DFT results

We ran r2SCAN on In2YZn (space group P4/mmm) and found that its a-axis length is 4.467 Å and its unit cell dimension c is 4.489 Å.